Q: What does DFT-PBEsol give for the point defect V_C× (site 1 of 2) in Hf₄Ta₂Al₃C₃ (space group C2/c, No. 15) (24-atom cell, from the pure elements)?
A: The E_f is 3.48 eV.

Q: What does hybrid DFT (HSE06) give for a neutral Ga vacancy in CaGaI3 (space group C2/m) (30-atom cell, from the pure elements) (remark: doubtful: it includes the strain energy of another functional's geometry)?
A: The E_f is 1.23 eV.

Q: What does DFT (r2SCAN) give for the point defect Cd_Zn× in Mg₂CdZnTe₄ (space group Cm, No. 8) (32-atom cell, from the pure elements)?
A: The E_f is -0.05 eV.

Q: What does hybrid DFT (HSE06) give for the point defect Inᵢ× in In₂Te (space group P-3m1, No. 164) (54-atom cell, In-rich) (remark: doubtful: it includes the strain energy of another functional's geometry)?
A: The E_f is 1.18 eV.

Q: What does optB88-vdW give for the point defect Y_Rh× (site 1 of 3) in Y₆RuRh₅ (space group Cmmm, No. 65) (36-atom cell, from the pure elements) (remark: doubtful: it includes the strain energy of another functional's geometry)?
A: The E_f is 3.12 eV.

Task: estimate the hybrid DFT (HSE06) result for a neutral As vacancy (site 3 of 3) in Ca2NbNi3As4 (space group P-4m2) (30-atom cell, from the pure elements) (remark: doubtful: it includes the strain energy of another functional's geometry).
Answer: E_f 4.38 eV

Task: estimate the vdW-DF2 result for the point defect V_Cu× in Cs₂RbK₂CuSb₂ (space group R-3m, No. 166) (32-atom cell, from the pure elements) (remark: doubtful: it includes the strain energy of another functional's geometry).
Answer: E_f 0.71 eV

Q: What does DFT (r2SCAN) give for a neutral O vacancy (site 2 of 3) in a sheet of CuGeO3 (30-atom cell, from the pure elements) (remark: not the ground state)?
A: The E_f is 3.52 eV.

Q: What does r2SCAN+D3(BJ) give for the point defect C_N× in HgC₄N₂H₄Br₂ (space group C2/m, No. 12) (26-atom cell, from the pure elements)?
A: The E_f is 1.77 eV.

Task: estimate the DFT (r2SCAN) result for the point defect Si_Hf× in HfSi₂O₆ (space group C2/c, No. 15) (36-atom cell, from the pure elements).
Answer: E_f 4.58 eV

Q: What does PET-OMAD-S (machine-learned potential) give for the point defect V_P× in BaRuRhP₂ (space group I-4m2, No. 119) (25-atom cell, from the pure elements)?
A: The E_f is 3.39 eV.

Task: estimate the AM05 result for the point defect V_S× (site 3 of 5) in Pb₇S₅SeTe (space group Cm, No. 8) (42-atom cell, from the pure elements) (remark: doubtful: it includes the strain energy of another functional's geometry).
Answer: E_f 2.39 eV

Task: estimate the DFT (LDA) result for the point defect V_Sc× (site 2 of 4) in Sc₃ZrO (space group Cm, No. 8) (30-atom cell, from the pure elements) (remark: doubtful: it includes the strain energy of another functional's geometry).
Answer: E_f 2.50 eV

Task: estimate the DFT-PBEsol result for the point defect Si_Cr× (site 2 of 2) in Cr₅MnSi₂ (space group P-4m2, No. 115) (32-atom cell, from the pure elements).
Answer: E_f 0.74 eV

Q: What does DFT (r2SCAN) give for the point defect V_Ba× (site 1 of 2) in Ba₂IrO₆ (space group P6₃mc, No. 186) (54-atom cell, from the pure elements)?
A: The E_f is 9.05 eV.

Task: estimate the hybrid DFT (HSE06) result for the point defect Nᵢ× in Sr₅Cu₂O₈ (space group I4/mmm, No. 139) (45-atom cell, from the pure elements) (remark: doubtful: it includes the strain energy of another functional's geometry).
Answer: E_f 2.22 eV

Task: estimate the DFT (r2SCAN) result for a neutral O vacancy (site 8 of 8) in HfSn3O8 (space group Cm) (36-atom cell, from the pure elements).
Answer: E_f 5.18 eV

Task: estimate the SOGGA result for a neutral H interstitial in InAs (space group P42/mnm) (32-atom cell, In-rich) (remark: doubtful).
Answer: E_f 0.90 eV

Task: estimate the DFT-PBEsol result for the point defect Ge_Fe× in YFeGe₂ (space group R-3m, No. 166) (32-atom cell, from the pure elements) (remark: not the ground state; doubtful).
Answer: E_f 0.91 eV

Task: estimate the MACE-MPA-0 (machine-learned potential) result for the point defect Mn_Si× (site 3 of 3) in Mn₁₁Si₅ (space group Pm-3m, No. 221) (32-atom cell, Si-rich).
Answer: E_f 1.32 eV

Q: What does DFT (r2SCAN) give for the point defect V_O× (4-fold site) in Sr₂ZrTiO₆ (space group I4/m, No. 87) (30-atom cell, from the pure elements)?
A: The E_f is 6.76 eV.

Task: estimate the DFT (r2SCAN) result for the point defect V_W× in Ti₂WCu (space group P4/mmm, No. 123) (32-atom cell, from the pure elements).
Answer: E_f 1.98 eV

Q: What does PET-OMat-S (machine-learned potential) give for a neutral Na vacancy (site 1 of 2) in Na2PbMnBr6 (space group R3) (30-atom cell, from the pure elements)?
A: The E_f is 3.05 eV.

Task: estimate the DFT (r2SCAN) result for a neutral Ge-on-Cd antisite in Cd2GeSe4 (space group I-42m) (35-atom cell, from the pure elements).
Answer: E_f 1.96 eV

Task: estimate the PET-OMat-S (machine-learned potential) result for a neutral Te interstitial in BaMo6Te8 (space group R-3) (30-atom cell, from the pure elements).
Answer: E_f 1.83 eV

Task: estimate the r2SCAN+rVV10 result for the point defect Hᵢ× in cobalt(II) selenide (space group P-3m1, No. 164) (36-atom cell, Co-rich).
Answer: E_f 0.52 eV

Task: estimate the hybrid DFT (HSE06) result for the point defect V_Mn× in MnRh₅Cu₂ (space group I4/mmm, No. 139) (32-atom cell, from the pure elements) (remark: doubtful: it includes the strain energy of another functional's geometry).
Answer: E_f 3.13 eV

Task: estimate the r2SCAN+D3(BJ)-ATM result for the point defect Cuᵢ× in In₃GaAl₂P₆ (space group Cm, No. 8) (36-atom cell, from the pure elements).
Answer: E_f 1.96 eV

Task: estimate the rVV10 result for the point defect V_Ge× (5-fold site) in SrMg₄Ge₃ (space group P4/mmm, No. 123) (32-atom cell, from the pure elements) (remark: doubtful: it includes the strain energy of another functional's geometry).
Answer: E_f 1.43 eV

Q: What does DFT (r2SCAN) give for a neutral O vacancy (site 4 of 7) in Al2GeSiO7 (space group Cc) (44-atom cell, from the pure elements)?
A: The E_f is 5.14 eV.

Task: estimate the DFT-PBEsol result for the point defect v_W× (6-fold site) in V₈W₅ (space group R-3m, No. 166) (52-atom cell, V-rich).
Answer: E_f 2.16 eV

Task: estimate the hybrid DFT (HSE06) result for a neutral Pd interstitial in Cs2PdAuO4 (space group Amm2) (32-atom cell, from the pure elements) (remark: doubtful: it includes the strain energy of another functional's geometry).
Answer: E_f -0.37 eV